- CHCNH2 adsorbed on Al/Cu-terminated θ-CuAl2(101): optB88-vdW//rev-vdW-DF2 (remark: the same calculation in rev-vdW-DF2 missed its lab check) adsorption energy, with more negative values meaning stronger binding -2.55 eV, formation energy E_f with respect to gaseous CH4, NH3 and H2 2.49 eV
- layer of atomic F on the (10-10) facet of Ru, 10.1 F atoms per nm²: r2SCAN+rVV10 on rescaled rev-vdW-DF2 geometries (remark: the same calculation in rev-vdW-DF2 missed its lab check on pure metals) E_ads per F atom vs. gas-phase HF − ½ H2, negative when exothermic -0.58 eV
- α-MoO3, substitutional Al on the Mo site (Al_Mo): r2SCAN+rVV10 (remark: this charge state isn't settled) dNN(Al–O) at q = +1 1.78 angstrom, off-center displacement of Al (charge state +1) 0.64 angstrom, dNN(Al–O) at q = 0 1.81 angstrom, off-center displacement of Al (charge state 0) 0.62 angstrom, dNN(Al–O) at q = -1 1.79 angstrom, off-center displacement of Al (charge state -1) 0.47 angstrom
- β-Si3N4(0001) with surface densities of 6.0 nm⁻² for NH2 and 6.0 nm⁻² for NH, band of the wag of NH2 bonded to Hf and Si (mixed with the twist of NH2 bonded to Hf and Si; the higher in wavenumber of 2 such; one mode per cell) at the reacting site after the step N-HfCl2(NH2)* + NH3 → N-HfCl(NH2)2* + HCl (earlier: HfCl4 binds at N-H and loses Cl as HCl, then NH3 replaces the grafted group's Cl with NH2, releasing HCl), cell covering 1.5 square nanometres: rev-vdW-DF2 (remark: such values missed their lab check in r2SCAN+rVV10; the product may have lower forms) ν̃_harm 957 cm^-1
- HfSiO4 (I41/amd), Bi on Si's site: r2SCAN with HSE06 band edges (remark: a further charge may be stable; this method missed its lab check) highest stable defect charge state 1 e
- m-HfO2, pair made of substitutional Ca on the Hf site and a Cu interstitial defect (Ca_Hf–Cu_i), charge -1, atom: Ca with 7 O at 2.27 to 2.37 Å and 1 Cu at 2.68 Å, part of the defect: HSE06 ΔSCF on r2SCAN geometries (remark: such values missed their lab check, which had only other elements) Ca 2p core-level binding energy shift relative to substitutional Ca on the Hf site in charge state -2 0.25 eV
- monoclinic ZrO2 (P21/c), Al on Zr's site next to interstitial H, charge -1, spin 1/2, about C1 symmetry, nucleus: Zr with 7 O at 2.08 to 2.41 Å, with the most spin: DD-PBE0 on HSE06 geometries (remark: hardly checked against measurements for such a metal; this charge is never the stable one; the orbital term is left out, and may be large; the isotropic part lacks core polarization) ⁹¹Zr anisotropic hyperfine coupling constant b (A∥ = a + 2b) -10.3 MHz
- amorphous In-Ga-Zn oxide (In:Ga:Zn = 5:1:6), Zn atom (neighbours O at 1.93, 1.96, 2.02 and 2.07 Å; nearest metal In at 2.86 Å; 4.72 Å from the defect) at an O vacancy with one H 2.4 Å away (charge 0; as H on metal; the missing O was bonded to 2 In and 2 Zn; the metals nearest to the vacant site are In at 1.8 Å, In at 2.0 Å, In at 2.5 Å, Zn at 2.5 Å and Zn at 2.8 Å): HSE06 on r2SCAN geometries (remark: a learned potential made the glass; it may ionize in a larger cell; this form is never the stable one in HSE06) spin-up minus spin-down s-electron count in the atomic PAW sphere 0.003 electrons, p spin population ρp inside the atom's PAW sphere 0.002 electrons, d contribution to the atomic spin moment inside the PAW sphere 0.001 electrons
- sapphire (Al2O3), pair made of substitutional Ca on the Al site and substitutional Si on the Al site (Ca_Al–Si_Al), charge -2, C1 symmetry, atom: the defect's Si, with 3 O as neighbours: r2SCAN largest eigenvalue of the on-site force-constant matrix (all other atoms held fixed) 37.2 eV/Å², intermediate principal value of the onsite force-constant tensor Φii (all other atoms clamped) 32.8 eV/Å², lowest eigenvalue of the single-atom Hessian (all other atoms frozen) 24.5 eV/Å²
- CH3OH on PF3-precovered Rh(111) (3.0 PF3/nm²), 1.01 nm² of surface per periodic cell: rev-vdW-DF2 net atoms-in-molecules (AIM) charge of the adsorbate 0.09 e, work function change upon adsorption, ΔΦ -0.51 eV, highest adsorbate normal-mode frequency (harmonic approximation) 3571 cm^-1
- bare Si(001)-2×1, band of the symmetric Si-Cl stretch of Cl bonded to Si (one mode per cell) at the reacting site after the step SiH2Cl2(g) → SiHCl2* + H* (at the two atoms of one dimer (bare Si and bare C)), cell covering 2.4 square nanometres: r2SCAN+rVV10 (remark: the product may have lower forms) ν̃_harm 506 cm^-1, harmonic frequency with H replaced by D 496 cm^-1
- wurtzite AlN, pair made of substitutional Ti on the Al site and substitutional Zn on the Al site (Ti_Al–Zn_Al), charge -1, spin 1/2, about Cs symmetry, nucleus: Ti with 4 N at 1.90 to 2.10 Å, part of the defect and with the most spin: HSE06 N↑ − N↓ in the atom's Voronoi cell 0.878 electrons, site-projected net spin of s character (PAW sphere) 0.007 electrons, p contribution to the site's PAW-sphere spin magnetisation 0.006 electrons, integrated d spin density inside the atomic PAW sphere 0.828 electrons